an isolated pair of neutral Ge and Hg atoms (lowest electronic state found, head-on collision, by centre-of-mass energy) was studied in scalar-relativistic Hartree-Fock (remark: not checked against measurements), where its internuclear separation at closest approach for E = 1000 eV equals 0.683 Å and its internuclear separation at closest approach for E = 3000 eV equals 0.504 Å.
Within rev-vdW-DF2, the surface reaction CH3CH(CH3)NC(CH3)O_ads → CH3C(CH3)NC(CH3)O_ads + H_ads on single-crystal Cu(111) is found to have a d(C–H) at the transition state for the bond being cleaved of 2.01 Å, an imaginary frequency of the transition state (magnitude, rigid slab) of 608 cm^-1, a q_ads(TS), net Bader charge of -0.56 e and a zero-point vibrational energy correction to the forward reaction barrier of -0.21 eV.